Hg$_{2}$AsI (R3m, No. 160), neutral vacant I site, 28 atoms/cell / DFT-PBE / density of electronic states g(E) within roughly 0.4 eV on either side of the Fermi level 0.192 states/eV per atom
ordered Hf$_{0.5}$Zr$_{0.25}$Ti$_{0.25}$N (Pmmm, No. 47), C dopant on a N site (next to 4 Hf and 2 Ti), C doping level: 25% / DFT-PBEsol / a-axis lattice constant 3.185 Å / b-axis lattice constant 4.445 Å / c-axis lattice parameter 6.341 Å / average of the 6 shortest interatomic distances from the doping site 2.219 Å / relative change in mean atomic volume 2.049 %
ordered HgSe$_{0.5}$Te$_{0.5}$ (P3m1, No. 156), Mn dopant on a Hg site (next to 1 Se and 3 Te), on 1 of 18 sublattice sites / DFT-PBE / a-axis lattice constant 4.551 Å / c-axis lattice parameter 7.468 Å / average of the 4 shortest interatomic distances from the doping site 2.654 Å / relative change in mean atomic volume -1.112 %
ScAlO3 (R3c), Sn substituting for Al, 1 in 8 / DFT (LDA) / a-axis lattice constant 5.105 Å / c-axis lattice parameter 13.12 Å / average of the 6 shortest interatomic distances from the doping site 2.135 Å / relative change in mean atomic volume 3.879 %
Zr$_{4}$C$_{3}$N (Pm-3m, No. 221) / rSCAN (remark: doubtful: it includes the strain energy of another functional's geometry) / mixing energy relative to ZrN and ZrC in the Fm-3m structure -49.37 meV/atom
PbSi$_{5}$Ge$_{3}$C$_{3}$ (Cm, No. 8) / DFT-r2SCAN / E$_{form}$ 0.4 eV/atom
Pd, (110) surface plane, 5.5-Å-thick slab / DFT-PBEsol / mean NN distance 2.680 Å / distance between the top and bottom atomic planes of the slab 3.964 Å / shortest interatomic distance 2.680 Å
ordered Ge$_{0.75}$Si$_{0.25}$ (R3m, No. 160), neutral Si on the Ge site (next to 3 Ge and 1 Si), supercell of 28 atoms, under germanium-rich conditions / DFT-PBEsol / defect formation energy -0.1 eV
ordered InP$_{0.6}$As$_{0.4}$ (I-4m2, No. 119), (100) surface plane, 6.3-Å-thick slab / DFT-PBEsol / surface energy per unit area 0.7 J/m^2
ordered SnS$_{1.25}$Se$_{0.75}$ (Cm, No. 8), neutral vacant Se site (site 2 of 2), 24 atoms/cell / DFT-PBEsol (remark: doubtful) / cell spin magnetic moment 0.115 μB / max. atomic spin moment m$_{s}$ 0.020 μB
Cu$_{3}$In$_{2}$AlO$_{6}$ (C2/m, No. 12), (100) surface plane, 15.2-Å-thick slab / DFT-PBEsol / electron affinity (EA) 4.6 eV
WRh$_{3}$ (P6$_{3}$/mmc, No. 194), (0001) surface plane, 8.7-Å-thick slab / DFT-PBEsol / density of electronic states g(E) within roughly 0.2 eV on either side of the Fermi level 1.108 states/eV per atom
LiBeAs (P4/nmm, No. 129), (100) surface plane, 14.9-Å-thick slab / DFT-PBE (remark: doubtful: it includes the strain energy of another functional's geometry) / surface energy per unit area 0.6 J/m^2
bcc Fe (Im-3m, No. 229), (001) surface plane, 9.9-Å-thick slab / DFT-PBE / density of electronic states g(E) within roughly 0.2 eV on either side of the Fermi level 1.115 states/eV per atom / near-E$_{F}$ spin polarization -18.31 % / max. atomic spin moment m$_{s}$ 2.937 μB
open-framework Si (Si24), (001) surface plane, 6.3 Å thick hydrogen-passivated film / DFT-HSE06 / electron affinity (EA) 3.5 eV
V$_{3}$Bi$_{2}$ (R-3m, No. 166) / DFT (LDA) / E$_{form}$ 0.2 eV/atom